Calculated properties

PbCdS2 (P4/mmm) | DFT-LDA | formation energy from the elements: -0.5 eV atom⁻¹
Ba2SrIrS6 (No. 225) | GAM | formation energy from the elements: -0.8 eV atom⁻¹